Calculated properties

Task: estimate the transition-state theory on r2SCAN+rVV10 with PBEsol's prefactor result for an isolated Ti adatom on Ir(110) (remark: this method missed its lab check on barriers; the program warned about an electronic state; the slab's magnetism may be an artefact; the prefactor is assumed, and may be tenfold off).
Answer: rate per path of exchange with a surface atom (25 °C) 0.013 s⁻¹, rate per path of exchange with a surface atom (100 °C) 9.2 s⁻¹, rate per path of exchange with a surface atom (250 °C) 17000 s⁻¹ and rate per path of exchange with a surface atom (400 °C) 1.1e+06 s⁻¹

Task: estimate the transition-state theory on RPBE with r2SCAN+rVV10's prefactor result for a single Co adatom on Zn(0001) (remark: the same calculation in r2SCAN+rVV10 missed its lab check on barriers; the adatom is metastable, as it's lower once it enters or rearranges the surface; functionals disagree on its spin; the prefactor is assumed, and may be tenfold off).
Answer: rate per path of exchange with a surface atom (25 °C) 18000 s⁻¹, rate per path of exchange with a surface atom (100 °C) 800000 s⁻¹, rate per path of exchange with a surface atom (250 °C) 6.3e+07 s⁻¹ and rate per path of exchange with a surface atom (400 °C) 7e+08 s⁻¹

Q: What does transition-state theory on RPBE with r2SCAN+rVV10's prefactor give for a single W adatom on Ga-substituted Ta(110) (Ga in 1/4 of the top layer) (remark: not checked against measurements; the added element's arrangement is assumed; the prefactor is assumed, and may be tenfold off)?
A: The rate per path of exchange with a surface atom (25 °C) is 0.00029 s⁻¹, the rate per path of exchange with a surface atom (100 °C) is 0.50 s⁻¹, the rate per path of exchange with a surface atom (250 °C) is 2400 s⁻¹ and the rate per path of exchange with a surface atom (400 °C) is 260000 s⁻¹.

Q: What does transition-state theory on RPBE with r2SCAN+rVV10's prefactor give for an isolated Cu adatom on Al(111) under 3% biaxial tensile strain (remark: not checked against measurements; the prefactor is assumed, and may be tenfold off)?
A: The rate per path of exchange with a surface atom (25 °C) is 1.8e+09 s⁻¹, the rate per path of exchange with a surface atom (100 °C) is 7.8e+09 s⁻¹, the rate per path of exchange with a surface atom (250 °C) is 4.2e+10 s⁻¹ and the rate per path of exchange with a surface atom (400 °C) is 1.1e+11 s⁻¹.

Q: What does transition-state theory on PBEsol with r2SCAN+rVV10's prefactor give for an isolated Y adatom on Au(100) (remark: the same calculation in r2SCAN+rVV10 missed its lab check on barriers; the adatom is metastable, as it's lower once it enters or rearranges the surface; the prefactor is assumed, and may be tenfold off; only a scale, as the barrier is under 3 kT)?
A: The rate per path of exchange with a surface atom (400 °C) is 1.6e+11 s⁻¹.

Task: estimate the transition-state theory on r2SCAN+rVV10 result for a single Al atom adsorbed on Cu(110) at a biaxial strain of −3% (remark: not checked against measurements; the adatom is metastable, as it's lower once it enters or rearranges the surface; the prefactor is assumed, and may be tenfold off).
Answer: rate per path of exchange with a surface atom (25 °C) 2.5e+10 s⁻¹, rate per path of exchange with a surface atom (100 °C) 7.8e+10 s⁻¹ and rate per path of exchange with a surface atom (250 °C) 2.9e+11 s⁻¹

Q: What does transition-state theory on r2SCAN+rVV10 with PBEsol's prefactor give for an isolated Sb adatom on Mo(100) (remark: this method missed its lab check on barriers; probably depends on the cell's size; the slab's magnetism may be an artefact; the prefactor is assumed, and may be tenfold off)?
A: The rate per path of exchange with a surface atom (25 °C) is 3.7e-18 s⁻¹, the rate per path of exchange with a surface atom (100 °C) is 3.9e-12 s⁻¹, the rate per path of exchange with a surface atom (250 °C) is 3e-05 s⁻¹ and the rate per path of exchange with a surface atom (400 °C) is 0.19 s⁻¹.

Q: What does transition-state theory on r2SCAN+rVV10 with PBEsol's prefactor give for an isolated In adatom on Rh(110) (remark: this method missed its lab check on barriers; the slab's magnetism may be an artefact; the prefactor is assumed, and may be tenfold off)?
A: The rate per path of exchange with a surface atom (25 °C) is 1.3 s⁻¹, the rate per path of exchange with a surface atom (100 °C) is 350 s⁻¹, the rate per path of exchange with a surface atom (250 °C) is 210000 s⁻¹ and the rate per path of exchange with a surface atom (400 °C) is 7.3e+06 s⁻¹.

Q: What does transition-state theory on RPBE with r2SCAN+rVV10's prefactor give for an isolated Ir adatom on Ag(111) under 3% biaxial tensile strain (remark: not checked against measurements; the search for paths was incomplete; a saddle lies slightly off the traced path; functionals disagree on its spin; the prefactor is assumed, and may be tenfold off)?
A: The rate per path of exchange with a surface atom (25 °C) is 4.5e+09 s⁻¹, the rate per path of exchange with a surface atom (100 °C) is 1.5e+10 s⁻¹ and the rate per path of exchange with a surface atom (250 °C) is 5.8e+10 s⁻¹.

Q: What does transition-state theory on RPBE with PBEsol's prefactor give for an isolated Mn adatom on Ti(0001) under 3% biaxial tensile strain (remark: not checked against measurements; functionals disagree on its spin; the prefactor is assumed, and may be tenfold off)?
A: The rate per path of exchange with a surface atom (25 °C) is 0.00034 s⁻¹, the rate per path of exchange with a surface atom (100 °C) is 0.52 s⁻¹, the rate per path of exchange with a surface atom (250 °C) is 2200 s⁻¹ and the rate per path of exchange with a surface atom (400 °C) is 230000 s⁻¹.

Task: estimate the transition-state theory on RPBE result for an isolated Pb adatom on Fe(100) (remark: the same calculation in r2SCAN+rVV10 missed its lab check on barriers; the prefactor is assumed, and may be tenfold off).
Answer: rate per path of exchange with a surface atom (25 °C) 0.10 s⁻¹, rate per path of exchange with a surface atom (100 °C) 51 s⁻¹, rate per path of exchange with a surface atom (250 °C) 61000 s⁻¹ and rate per path of exchange with a surface atom (400 °C) 3e+06 s⁻¹

Task: estimate the transition-state theory on PBEsol result for an individual Cu adatom on top of the second pseudomorphic Cu layer on Pt(111) (remark: not checked against measurements; it's partly embedded in the top layer; the added element's arrangement is assumed; the prefactor is assumed, and may be tenfold off; only a scale, as the barrier is under 3 kT).
Answer: rate per path of exchange with a surface atom (250 °C) 3.9e+11 s⁻¹ and rate per path of exchange with a surface atom (400 °C) 6.8e+11 s⁻¹